formula & symmetry & system & method & remark & result \\
\hline
Ti$_4$GeC$_2$P & #187 & neutral Ge interstitial, 32-atom host supercell, chemical potentials taken from the elemental phases & r2SCAN meta-GGA & - & formation energy 2.88 eV \\
L12 Pu$_3$Ga(111) slab & - & 7.7 Å thick & DFT (PBEsol) & not the ground state & net magnetic moment 4.22 μB per atom \\
Sc$_3$ZrO & #8 & - & r²SCAN+SOC & - & density of states within about 0.4 eV of the Fermi level 1.027 states/eV per atom \\
CaNiSiGe$_2$(100) slab & #107 & 4.2 Å thick & HSE06 hybrid DFT & doubtful: it includes the strain energy of another functional's geometry & surface energy 0.93 J/m² \\
HfZr$_4$TiN$_6$ & #6 & - & vdW-DF2 & - & density of states within about 0.4 eV of the Fermi level 0.367 states/eV per atom \\
Mg$_2$CuAs$_2$O$_8$ & #2 & - & HSE06 hybrid DFT & - & calculated widest gap near the Fermi level 4.141 eV; calculated gap between filled and empty levels 4.141 eV; largest spin moment on one atom 0.770 μB \\
MgTaRuIr & F-43m & (110) surface, 6.6 Å film & r2SCAN meta-GGA & - & surface energy 2.55 J/m² \\
Sr$_2$CaNbO$_6$ & #14 & - & r2SCAN meta-GGA & - & density of states within about 0.4 eV of the Fermi level 0.973 states/eV per atom \\